MACE-MPA-0 (machine-learned potential) run on HfVS2Se2, sheet, uniaxial strain of +2% parallel to the shortest primitive vector, no Poisson relaxation finished: energy relative to the unstrained cell = 2.789 meV/atom, uniaxial stress, positive in tension = 1.208 N/m
GFN1-xTB (tight binding) run on 2H-GaAs, biaxially strained by +3% in the (0001) plane, cell otherwise fixed finished: energy relative to the unstrained cell = 17.13 meV/atom, mean in-plane stress, positive in tension = 3.534 GPa
DFT (PBE) run on ZrTi3O8 [C222], -1% uniaxial strain along [001] finished: energy relative to the unstrained cell = 0.572 meV/atom, uniaxial stress, positive in tension = -1.425 GPa
r2SCAN+D3(BJ) run on indium nitride InN, sheared by +1.5% between the [11-20] and [0001] axes finished: energy relative to the unstrained cell = 0.548 meV/atom, shear stress = 0.757 GPa
MACE-MPA-0 (machine-learned potential) run on gallium aluminum oxide GaAlO3 [R3m], biaxial ε∥ = +1.6%, (11-20) plane finished: energy relative to the unstrained cell = 4.886 meV/atom, mean in-plane stress, positive in tension = 4.928 GPa
r2SCAN+D4 run on ordered CdSe0.5Te0.5 [R3m], biaxial ε∥ = -1.5%, (0001) plane finished: energy relative to the unstrained cell = 3.592 meV/atom, mean in-plane stress, positive in tension = -1.198 GPa
rigid-ion Morse (force field) run on SnSi2O6 [C2], biaxial ε∥ = -2.4%, (001) plane (remark: doubtful: it relaxed to a cell whose proportions differ from the given one's by over 8%) finished: energy relative to the unstrained cell = 3.292 meV/atom, mean in-plane stress, positive in tension = -1.513 GPa
MACE-MPA-0 (machine-learned potential) run on Hg3ZnSe2TeS [Pm], +2% biaxial strain in the (001) plane, other dimensions held finished: energy relative to the unstrained cell = 6.126 meV/atom, mean in-plane stress, positive in tension = 1.578 GPa
PET-OMAD-S (machine-learned potential) run on magnesium scandium germanide MgScGe2 [Amm2], biaxially strained by +1.6% in the (001) plane, cell otherwise fixed finished: energy relative to the unstrained cell = 5.444 meV/atom, mean in-plane stress, positive in tension = 2.786 GPa
DFT (PBEsol) run on PdZnPb8 intermetallic [C222], biaxial ε∥ = +0.8%, (010) plane finished: energy relative to the unstrained cell = 0.700 meV/atom, mean in-plane stress, positive in tension = 0.446 GPa
MACE-MPA-0 (machine-learned potential) run on Ti4C3N [R-3m], -0.75% biaxial strain in the (0001) plane finished: energy relative to the unstrained cell = 2.139 meV/atom, mean in-plane stress, positive in tension = -4.580 GPa
GFN1-xTB (tight binding) run on Ru11Mo intermetallic [Pmm2], [100] axis strained uniaxially by +1% finished: energy relative to the unstrained cell = 1.380 meV/atom, uniaxial stress, positive in tension = 2.961 GPa
DFT (PBEsol) run on molybdenum sulfide MoS2, sheet, under an in-plane biaxial strain of -1.2% finished: energy relative to the unstrained cell = 4.904 meV/atom, mean in-plane stress, positive in tension = -2.199 N/m
PET-OMat-S (machine-learned potential) run on Ti8CN7 [Cmmm], biaxial ε∥ = +1%, (001) plane finished: energy relative to the unstrained cell = 3.430 meV/atom, mean in-plane stress, positive in tension = 5.522 GPa
PET-OMat-S (machine-learned potential) run on CaMg2Bi2 intermetallic [P-3m1], [1-100] axis strained uniaxially by -0.5% finished: energy relative to the unstrained cell = 0.132 meV/atom, uniaxial stress, positive in tension = -0.268 GPa
SevenNet-0 (machine-learned potential) run on Li3Te4TaO12 [P1], biaxial ε∥ = -2.25%, (001) plane finished: energy relative to the unstrained cell = 1.764 meV/atom, mean in-plane stress, positive in tension = -0.893 GPa
DFT (r2SCAN) run on cubic TiBaO3, sheared by +3.6% between the [001] and [110] axes finished: energy relative to the unstrained cell = 6.806 meV/atom, shear stress = 4.754 GPa
MACE-MPA-0 (machine-learned potential) run on ordered Si0.5Ge0.25Sn0.25 [Cm], [100] axis strained uniaxially by +1% finished: energy relative to the unstrained cell = 0.469 meV/atom, uniaxial stress, positive in tension = 0.624 GPa
DFT (PBEsol) run on scandium tantalum oxide ScTaO4 [P-1], uniaxial ε_[100] = +1.5%, ε⊥ = 0 finished: energy relative to the unstrained cell = 2.119 meV/atom, uniaxial stress, positive in tension = 4.691 GPa
DFT (PBE) run on ordered BaZr0.5Ti0.5O3 [P4/mmm], biaxial ε∥ = -1%, (001) plane finished: energy relative to the unstrained cell = 3.027 meV/atom, mean in-plane stress, positive in tension = -3.392 GPa
MACE-MPA-0 (machine-learned potential) run on SnSi2 [C2/m], +2% uniaxial strain along [001] finished: energy relative to the unstrained cell = 2.306 meV/atom, uniaxial stress, positive in tension = 1.476 GPa
SevenNet-0+D3(BJ) (machine-learned potential) run on hafnium oxide HfO2 [P42/nmc], biaxially strained by +1.5% in the (001) plane, cell otherwise fixed finished: energy relative to the unstrained cell = 8.926 meV/atom, mean in-plane stress, positive in tension = 8.495 GPa
PET-OMat-S (machine-learned potential) run on barium lanthanum copper oxide Ba2LaCu3O7 [Pmmm], biaxial ε∥ = -1.5%, (001) plane finished: energy relative to the unstrained cell = 4.972 meV/atom, mean in-plane stress, positive in tension = -3.847 GPa
PET-MAD-S 1.6+D3(BJ) (machine-learned potential) run on ordered Ga0.75Al0.25Sb0.25P0.25As0.5 [Pm], biaxial ε∥ = +1.5%, (001) plane finished: energy relative to the unstrained cell = 4.536 meV/atom, mean in-plane stress, positive in tension = 2.059 GPa